Formula & Space group & Functional & Result \\
\hline
Rb2Ga2O(BO3)2 & P21/c & DFT-r2SCAN & ρ_calc 3.73 g/cc; signed distance to the hull of all other phases (positive above) -19 meV per atom; atomisation energy per atom 5.36 eV/atom \\
C18Si17SnTa36 & P-6m2 & DFT-r2SCAN & ρ_calc 12.22 g/cc; signed distance to the hull of all other phases (positive above) 85 meV per atom; atomisation energy per atom 7.58 eV/atom; electronic density of states at the Fermi level N(E_F) 0.29 per eV per atom \\
Ca4Ga & Pbcm & DFT-r2SCAN & ρ_calc 2.11 g/cc; signed distance to the hull of all other phases (positive above) 52 meV per atom; atomisation energy per atom 2.45 eV/atom; electronic density of states at the Fermi level N(E_F) 0.67 per eV per atom \\
F48KNbPd7Zn7 & P1 & r2SCAN0 & ρ_calc 4.64 g/cc; signed distance to the hull of all other phases (positive above) 25 meV per atom \\
Hf2Ta4Rh5Ir2Sb7 & C2 & MS2 & ρ_calc 11.52 g/cc \\
CsKBa4O5 & P2/m & r2SCAN+rVV10 & ρ_calc 5.30 g/cc; signed distance to the hull of all other phases (positive above) 19 meV per atom; atomisation energy per atom 4.63 eV/atom \\
Li2Co12Ni7 & P3m1 & DFT-r2SCAN & ρ_calc 8.24 g/cc; signed distance to the hull of all other phases (positive above) 39 meV per atom; atomisation energy per atom 4.38 eV/atom; electronic density of states at the Fermi level N(E_F) 0.64 per eV per atom \\
InP2Tl & I-42d & DFT-r2SCAN & ρ_calc 5.94 g/cc; signed distance to the hull of all other phases (positive above) 106 meV per atom; atomisation energy per atom 2.93 eV/atom \\
Ac6NiI10 & P-1 & r2SCAN+rVV10 & ρ_calc 5.80 g/cc; signed distance to the hull of all other phases (positive above) 35 meV per atom; atomisation energy per atom 3.93 eV/atom \\
BeHg22Mg8RhSe32 & P1 & r2SCAN+rVV10 & ρ_calc 6.82 g/cc; signed distance to the hull of all other phases (positive above) 71 meV per atom; atomisation energy per atom 2.50 eV/atom; electronic density of states at the Fermi level N(E_F) 0.00 per eV per atom \\
CaClGeS & P-3m1 & DFT-r2SCAN & ρ_calc 2.86 g/cc; signed distance to the hull of all other phases (positive above) 33 meV per atom; atomisation energy per atom 4.25 eV/atom \\
Pt3Te8 & R-3 & DFT-r2SCAN & ρ_calc 9.25 g/cc; signed distance to the hull of all other phases (positive above) 97 meV per atom; atomisation energy per atom 3.45 eV/atom; electronic density of states at the Fermi level N(E_F) 0.29 per eV per atom \\